DFT results

Task: estimate the DFT (r2SCAN) result for YBiO$_{4}$ in C2/c.
Answer: E$_{f}$ -2.21 eV/atom

Q: What does hybrid DFT (HSE06) give for Ca$_{2}$PtCu$_{3}$ in R-3m?
A: The E$_{f}$ is -0.40 eV/atom.

Task: estimate the hybrid DFT (HSE06) result for V$_{4}$ZnSnC$_{2}$ in P-6m2.
Answer: E$_{f}$ -0.42 eV/atom

Q: What does DFT (r2SCAN) give for ordered Mg$_{0.6}$Hg$_{0.4}$O in Immm?
A: The E$_{f}$ is -1.85 eV/atom.